bare Cu(111), ordered monolayer of the amine C4H11N (R-NH2 → RNH2*, R = butyl), 3.64 molecules per nm², 1 per cell | rev-vdW-DF2 | number of gauche bonds in the tails: 0 per cell | mean number of bonds to the surface: 1 per molecule | bond length from the molecule's N to the surface's Cu: 2.19 Å